Calculated properties

With r²SCAN, we obtain for monoclinic Zn24Ga23AsO24N24 (space group Cm, no. 8) a calculated band gap of 1.14 eV.
Calculations on AgIn3As2Te2 (space group P-4m2) with r2SCAN+rVV10 yield a bulk modulus B_0 of 52 GPa.
Calculations on tetragonal Ca3Ga2O6 (space group I4/mmm, no. 139) with GGA-PBEsol yield a density ρ of 4.42 g cm⁻³ and a decomposition energy (negative if stable) of 68 meV atom⁻¹.
Calculations on monoclinic Li3MgAl2 (space group P21/m, no. 11) with r2SCAN+rVV10 yield a net spin moment of 0.00 μ_B/atom.
With r2SCAN with spin-orbit coupling, we obtain for Cu2MgSnTe4 (space group I-42m) an overall uniaxial spin fraction at the valence band maximum in r²SCAN of 50 %, a conduction-band-edge spin splitting calculated with r²SCAN of 0.000 meV, a coefficient of the k-linear term in the conduction-band-edge spin splitting calculated with r2SCAN of 0.31 eV Å, a proportion of Rashba-type spin texture at the CB edge calculated with r²SCAN of 0.00 %, a fraction of the CBM spin texture along a single axis (r2SCAN) of 50 % and an overall single-axis fraction of the CBM spin texture (r2SCAN) of 50 %.
With r²SCAN, we obtain for the (110) surface of Si3P4 (space group I-42m) a surface energy of 0.93 J/m2.
Calculations on monoclinic Zn2TeO5 (space group C2/c, no. 15) with HSE yield a calculated direct band gap of 3.27 eV.
Calculations on orthorhombic Mg2CdS3 (space group Cmc21, no. 36) with G0W0@r2SCAN yield a calculated G₀W₀ gap of 4.46 eV.